Computed values

r2SCAN+rVV10 run on tetragonal ordered In0.5Al0.5Se (#140) finished: calculated density = 4.96 g/cm^3, formation energy ΔEcp relative to the most competing phases = -48 meV atom⁻¹, energy of cohesion = 3.78 eV per atom, DOS at the Fermi level = 0.05 per eV per atom